Ni4CoSi10 [C2/m], -2% uniaxial strain along [001]; PET-OMat-S (machine-learned potential); elastic strain energy: 2.652 meV atom⁻¹; axial stress under uniaxial loading (tensile positive): -3.245 GPa
Y2FeCo3 [R-3m]; N12; volume: 15 Å^3/atom
AgCo6Ni [P4/mmm]; MACE-MPA-0 (machine-learned potential); volume: 12 Å^3/atom
RbAgBr3 [I4/m], +3% uniaxial strain along [100]; PBEsol; volume: 30 Å^3/atom
Hg4Mg3Se2Te5 [R3m]; PBEsol; E_f: -0.5 eV/atom
PdCu2Si [Amm2]; WC; computed Eg: 0.0 eV
SbAs3Se6 [P2_1/m], +1.6% uniaxial strain along [100], other dimensions held; MN15; computed direct band gap: 2.513 eV
Ti3B2O [C2/m]; HSE12s; computed Eg: 0.0 eV
Be4CsAs3 [P4/mmm]; BEEF-vdW; E_f: -0.2 eV/atom
GaScAg4B2S8 [C2]; r²SCAN; orientationally averaged effective hole mass (harmonic average): 1.327 m_e
Zn2Ca2Sr3Ba5 [I4mm], I4mm order with 29% unlike pairs; rev-vdW-DF2 (remark: doubtful: it includes the strain energy of another functional's geometry); E_f: -0.1 eV/atom
BAlN2 [Pca2_1], -3% biaxial strain in the (001) plane; LDA; orientationally averaged effective hole mass (harmonic average): 0.766 m_e